Calculated properties

gas-phase reaction Ti(CH3CH(CH3)O)4 + HI → Ti(CH3CH(CH3)O)3I + CH3CH(CH3)OH; transition-state theory with Eckart tunneling on PBE0-D3(BJ)//ωB97X-D3(BJ) (remark: the same calculation in ωB97M-V missed its lab check on rates; overstated, as the saddle lies below the reactants; another path may be far faster); decadic logarithm of the reaction rate constant in cm³ per molecule per second at 100 °C in the high-pressure limit -9.7; decadic logarithm of the reaction rate constant in cm³ per molecule per second at 200 °C in the high-pressure limit -10.2; decadic logarithm of the reaction rate constant in cm³ per molecule per second at 300 °C in the high-pressure limit -10.8; decadic logarithm of the reaction rate constant in cm³ per molecule per second at 400 °C in the high-pressure limit -11.2
monoclinic hafnium oxide [P2_1/c], nearest-neighbor Ba_Hf–F_O pair, ground-state structure at each charge state q; DD-r2SCAN (remark: not checked against measurements); lowest principal value of the elastic dipole tensor for q = -1, EF = E_VBM (positive = expansive) 15.2 eV; second-largest principal value of the elastic dipole tensor Pij at q = -1 with the Fermi level at the valence band edge (positive sign for expansion) 24.9 eV; maximum principal elastic dipole, charge -1, EF − E_VBM = 0 (positive for expansion) 36.1 eV
CH3OH(ad) → CH2OH(ad) + H(ad) on EtCp/Ir(111) (EtCp precoverage 1.9 × 10¹⁴ cm⁻²), supercell area of 1.61 nm²; RPBE//rev-vdW-DF2 (remark: it binds differently on the clean surface; the clean surface's cell may differ in width); ΔETS relative to the clean surface (gas-phase reference for both) 0.31 eV
aqueous [Cr(C2H7NO)(C2H8NO)(OH)(H2O)2]³⁺, octahedral, quartet, ligand bound by 2 alcohol OH and 1 amine N, protonated at amine N and coordinated alcohol O ×2; ligand, in any protonation state: ethanolamine; B3LYP-D4/C-PCM with no outer waters; shortest bond length from Cr to the ligand's alcohol OH 2.056 Å; longest bond length from Cr to the ligand's alcohol OH 2.061 Å; bond distance between the chromium centre and the ligand's amine N atom 2.060 Å; bond distance between chromium and the hydroxyl oxygen 1.876 Å; min. Cr–water bond length 2.017 Å; maximum Cr–O distance to coordinated water 2.026 Å
antiparallel CdI2-type ZnCl2 bilayer, AbC AcB → AbC BaC interlayer sliding, bottom-up stacking notation, uppercase anions; rev-vdW-DF2 (remark: not checked against measurements); fixed lattice constant (a = a_monolayer) 3.549 Å; electrostatic potential step change (top − bottom, in vacuum) -3.9 mV; magnitude of ΔP_2D/2 on switching (out-of-plane dipole per unit area) 0.017 pC/m; maximum shear stress along the interlayer sliding path 213 MPa; C11 (2D, monolayer) 43.3 N/m; C12 (2D, monolayer) 16.5 N/m
O vacancy holding two H in amorphous In-Zn oxide (In:Zn = 1:5), mean of the values at the individual sites; HSE06 + transition-state theory with r2SCAN prefactors (remark: a learned potential made the glass; not checked against measurements; in r2SCAN it would probably ionise first at some sites; a larger cell would probably lower r2SCAN's barrier at most sites); log10 rate constant (s⁻¹) for the lowest-barrier formation of H2 from two metal-bound H, q = 0, T = 100 °C -4.6; log10 rate constant (s⁻¹) for the lowest-barrier formation of H2 from two metal-bound H, q = 0, T = 250 °C 0.6
near-interface Si dangling bond with three O back-bonds at SiO2/Si(110), 4.3 Å into the amorphous SiO2 from interface 2, total charge 0, reaction: Si-H + HCl → Si-Cl + H2; r²SCAN (remark: one path at one site in one model; the reactants have a lower arrangement; not checked against measurements); EIS − [E(neutral passivated site) + E(HCl, gas)] 0.98 eV
H loss from adsorbed AlH(CH3)2 to give Al(CH3)2* and H* on the Al/Rh termination of RhAl(110) after preadsorption of 5.9 Cl atoms nm⁻², supercell area of 1.01 nm²; r2SCAN+rVV10//rev-vdW-DF2 (remark: the same calculation in rev-vdW-DF2 missed its lab check on clean surfaces' barriers; the layer rearranges into a higher form than its reference, and a lower one may exist); reverse activation barrier from the separately adsorbed products 0.24 eV; apparent activation energy relative to the gas-phase reactant -2.49 eV
bare Co(0001), reaction Cl* + H* → HCl (ligand's removal by adsorbed hydrogen; following HCl → Cl* + H*), 0.84 nm² cell; r2SCAN+rVV10; Bader charge of reacting Cl (TS) -0.32 e; Bader charge of reacting H (TS) 0.30 e
(CH3)3CNH2 adsorbed on Hf/N-terminated HfN(100); rev-vdW-DF2; ΔZPVE on adsorption 0.04 eV; Bader net charge Q_ads -0.09 e; adsorption-induced work function shift Δφ for a surface area of 1.03 nm² per adsorbate -0.56 eV; highest unscaled harmonic adsorbate frequency ω_max 3300 1/cm
clean monoclinic ZrO2(-111), reaction InMe3 → InMe2* + Me* (dissociative adsorption), cell area 1.33 nm²; r2SCAN+rVV10 (remark: the saddle may be that of another motion); TS bond length of the new In-O bond 2.07 Å; TS bond length of the new C-Zr bond 2.31 Å; TS bond length of the scissile In-C bond 3.02 Å
amorphous In-Ga-Zn oxide (In:Ga:Zn = 4:2:3), Ga atom (bonded to 4 O and 1 H; to 4 O without the defect; 1.76 Å from the defect) at an O vacancy with one H 3.7 Å away (charge -1; as H on metal; the missing O was bonded to 1 In, 1 Ga and 2 Zn; the metals nearest to the vacant site are Zn at 1.6 Å, In at 2.0 Å, In at 2.2 Å, Zn at 2.3 Å and Ga at 3.0 Å); r²SCAN (remark: such values missed their lab check; a learned potential made the glass; it may ionize in a larger cell; metals trap two of the electrons, and in HSE06 such forms are almost never as stable as charge +1); ⁷¹Ga quadrupole coupling C_Q (eQV_zz/h) 9.7 MHz; electric-field-gradient (EFG) asymmetry η 0.44
thermal ALD of CoSi on Co/Si-terminated CoSi(100) from CoCp2, then SiHCl3, then H2, doses: 10 Pa for 2 s then 100 Pa for 10 s then 100 Pa for 10 s, with 5 s purges; a mean-field microkinetic model on optB88-vdW//rev-vdW-DF2 (worse than guessing on published processes) (remark: this model missed its lab check; growth from the precursor alone may be false; the model has no sink for the precursor's carbon, so any that stays limits growth; some by-products' volatility is assumed; no growth of CoSi; that may be false, as this functional puts deposition too far uphill); net growth per cycle of cobalt at a deposition temperature of 200 °C 0.00 atoms/nm²; net growth per cycle of silicon at a deposition temperature of 200 °C 0.00 atoms/nm²
In on Al's site near the interface of amorphous Al2O3 on amorphous In3GaZn2O8, 0.4 Å into the amorphous In3GaZn2O8 from interface 1, at a site bonded to 5 O, Fermi level at the VBM of amorphous In3GaZn2O8, against tetragonal In and fcc Al; HISS (remark: one site in one model; a hybrid's energy for a metal is a doubtful reference; not checked against measurements); E_f (q = 0) 4.33 eV
rutile tin dioxide, nearest-neighbor N_O–Zn_Sn pair, charge +2, spin 1/2, about C1 symmetry, nucleus: O with 1 N at 1.36 Å and 2 Sn at 2.21 to 2.26 Å, 1.36 Å from the atom with the most spin; HSE06; oxygen-17 hyperfine interaction tensor eigenvalue closest to zero 6.70 MHz; principal component of A(¹⁷O) with the second-largest magnitude 8.92 MHz; ¹⁷O principal hyperfine coupling constant (largest in magnitude) -38.5 MHz; core-polarization contribution to the ¹⁷O isotropic hyperfine coupling constant 10.1 MHz
Ruddlesden-Popper Ca4Ti3O10, (001) film at 0% biaxial strain, space group P21/c, the ideal Ruddlesden-Popper cell's axes a ≤ b; PBEsol on r2SCAN+rVV10 geometries (remark: not checked against measurements; the Ruddlesden-Popper cell can't hold tilts that may lower it); site-averaged aa component of the O Born effective charge tensor -3.01 e; mean Born charge of oxygen in the b direction -3.01 e; mean cc component of the Born effective charge tensor of O -2.86 e
Pd interstitial in a-MoN, relaxed from the largest voids, site-averaged; r²SCAN (remark: this method missed its lab check; a learned potential made the glass; some hops end in hardly any well; an estimate, as the glass settled further at some sites; the glass settled further at some sites; single hops understate the barrier to diffusion); solution energy at the transition state of the lowest-barrier hop (bulk Pd reference) 2.20 eV
diamond cubic silicon [Fd-3m], nearest-neighbor Ga_Si–Pt_Si pair, ground-state structure at each charge state q; DD-r2SCAN; relaxation volume in charge state 0 1.9 Å3; biaxial strain coefficient of the defect formation energy ((001) plane, tensile positive), lowest value over all orientations, charge state 0 -56 meV/%; max. slope of formation energy vs. (001) biaxial tensile strain across orientational variants of the defect, charge 0 6 meV/%; strain derivative of the defect formation energy for uniaxial stress along [110] (tensile strain positive), charge state 0, minimum over defect orientations -77 meV/%; strain derivative of the defect formation energy for uniaxial stress along [110] (tensile strain positive), charge state 0, maximum over defect orientations 25 meV/%
O vacancy in amorphous In–Ga–O with a cation ratio In:Ga of 3:1, mean of the values at the individual sites; DD-PBE0 (remark: a learned potential made the glass; not checked against measurements; leaves out sites that trap nothing, so probably too deep for the whole film; some of its traps are shallow in r2SCAN, and may ionise in a larger cell); Ec − ε(2+/0) -0.14 eV
decomposition COOH* → CO* + OH* on CuAl(001) in its η2 phase (Al/Cu-terminated, axes b < c < a); rev-vdW-DF2; stretched C-O bond length in the TS geometry (bond breaking) 1.84 Å; ν‡ (magnitude of the imaginary frequency, fixed slab) 192 1/cm; total net Bader charge of the adsorbed species in the TS geometry -1.42 e; ZPE correction to Ea,fwd -0.10 eV
gas-phase dissociative electron attachment e⁻ + AsCl2(OiPr) → AsCl2 + OiPr⁻; B2GP-PLYP-D3(BJ)//ωB97X-D3(BJ) (remark: not checked against measurements); thermochemical reaction threshold ΔE(0 K) 1.55 eV
CH3CH2CH2CH3 adsorbed on Rh(100); detailed balance with unit sticking on optB88-vdW//rev-vdW-DF2 (remark: the same calculation in rev-vdW-DF2 missed its lab check on binding energies); log10 k_des (s⁻¹) at 200 °C 8.8; log10 k_des (s⁻¹) at 300 °C 9.9; log10 k_des (s⁻¹) at 400 °C 10.7
amorphous indium gallium zinc oxide with an atomic ratio of In:Ga:Zn = 2:1:3, O atom (neighbours Zn at 1.91 Å (which has 4 O), Ga at 1.91 Å (4 O), Zn at 1.96 Å (4 O), In at 2.26 Å (6 O); 2.78 Å from the defect) at an O vacancy (charge 0; the missing O was bonded to 2 In and 1 Zn; nearest metals In at 2.0 Å, Zn at 2.3 Å, In at 2.6 Å, Zn at 2.6 Å and In at 3.0 Å), 1 eV broadening, energies calibrated against the measured ZnO peak; r2SCAN with half a core hole (remark: such values missed their lab check; a learned potential made the glass; it may ionize in a larger cell); X-ray absorption onset E_onset at the O K edge (0.25 Mb criterion) 532.02 eV; centroid energy of the O K-edge absorption spectrum between 528 and 548 eV 539.07 eV; O K-edge XANES peak energy (peak 1 of 4) 535.0 eV; energy of the 2nd of 4 peaks in the O K-edge XANES 537.3 eV; O K-edge XANES peak position (peak 3 of 4) 539.1 eV; O K-edge XAS peak position (4th of 4 peaks) 545.2 eV
tantalum hemicarbide [P-3m1], Na_i; PBEsol on r2SCAN geometries (remark: not checked against measurements); dissolution energy of Na, referenced to bulk Na 8.33 eV
4H-silicon carbide [P6_3mc], Mo_Si, 4H polytype, charge +1, spin 1/2, on the quasi-cubic site of Si, about Cs symmetry, nucleus: Mo with 4 C at 1.97 to 2.01 Å, part of the defect and with the most spin; HSE06; Voronoi spin population of the atom 0.787 electrons; atomic s spin population ρs (PAW sphere) 0.005 electrons; Np↑ − Np↓ in the atom's PAW sphere -0.004 electrons; atomic d spin population ρd (PAW sphere) 0.697 electrons
AlH2(N(CH3)2) adsorbed on Al-terminated D023-ZrAl3(110); rev-vdW-DF2 (remark: this method missed its lab check); adsorption energy E_ads (negative = bound) -2.51 eV; formation energy relative to Al(s), CH4(g), NH3(g) and H2(g) -0.14 eV
interstitial H in non-crystalline In-W oxide of metal ratio In:W = 5:1, structure 5, 165 atoms per cell; HSE06 + transition-state theory with r2SCAN prefactors (remark: a learned potential made the glass; the activation energy is too high, to judge by measurements on In-Ga-Zn oxides); lg(D / cm² s⁻¹) at 100 °C for q = +1 -15.4; lg(D / cm² s⁻¹) at 200 °C for q = +1 -12.5; lg(D / cm² s⁻¹) at 300 °C for q = +1 -10.6; lg(D / cm² s⁻¹) at 400 °C for q = +1 -9.3
SiO2/Si0.5Ge0.5(001) strained to Si, Si atom (bonded to 2 Si at 2.29 to 2.30 Å and 1 Ge at 2.38 Å; 0.0 Å from the defect's centre; 0.9 Å into the Si0.5Ge0.5 from the interface) at a Si dangling bond (backed by two Si and one Ge, a centre of the Pb family) (charge 0; spin moment 1 μB; 0.9 Å into the Si0.5Ge0.5 from the interface) in a stack; HSE06 (remark: one small model of the interface; the alloy is an ordered stand-in); ground-state Si partial charge from intrinsic atomic orbitals -0.06 e
α-cristobalite SiO2(101) with 4.9 single Si-OH groups per nm², reaction O-Fe(C5H5)* + N2H4 → O-Fe(NHNH2)* + CpH (co-reactant's ligand exchange; following O-H* + FeCp2 → O-Fe(C5H5)* + CpH; the grafted Fe is bonded to one O and one OH of the surface), 1.63 nm² supercell; transition-state theory on HSE06-D3(BJ)//r2SCAN+rVV10 (remark: r2SCAN+rVV10 missed its lab check on barriers; a lower path may exist; the products lie above the transition state); log10 k (s⁻¹) for barrier crossing from the adsorbed state, 400 °C 2.2
amorphous In-Ga-Zn oxide (In:Ga:Zn = 3:1:2), O atom (bonded to 2 In and 2 Zn; 2.82 Å from the defect) at an O vacancy holding one H (charge -1; as H on metal; the missing O was bonded to 3 In; nearest metals In at 1.9 Å, In at 2.2 Å, In at 2.2 Å, Zn at 3.5 Å and Zn at 3.5 Å); r²SCAN (remark: not checked against measurements; a learned potential made the glass; it may ionize in a larger cell; metals trap two of the electrons, and in HSE06 such forms are almost never as stable as charge +1; includes a lasting rearrangement of the glass; without the cell's charged background, about 0.2 eV higher per unit of positive charge; with the core hole its sign may differ); initial-state O 1s core-level shift (CLS) from the mean O binding energy in the defect-free film 0.30 eV; ΔEB(O 1s, initial state) with respect to the same site in the defect-free cell -0.05 eV
uncovered (110) surface of GeO2 with the rutile structure, ordered monolayer of the thiol C6H6S (R-SH → RS* + H*, R = phenyl, H* on a surface anion), areal density 3.74 nm⁻², 2-molecule supercell; BEEF-vdW on rev-vdW-DF2 geometries (remark: this kind of calculation missed its lab check; sensitive to the slab's thickness; such changes were mostly too negative); coating-induced work function change Δφ from the vacuum level shift under flat-band conditions -1.83 eV
Fe at the coincidence interface of Mo(001) with TiN(001), one solute atom per 0.79 nm², matched at 8:9 surface cells, rotated by 45°, TiN strained by -0.7% and -0.7%; PBEsol (remark: the same calculation in r2SCAN missed its lab check; an idealized interface, with no sites tried inside the TiN); Rice-Wang change in cleavage work per impurity atom (negative when embrittling), impurity left on the TiN side of the cleaved interface 4.24 eV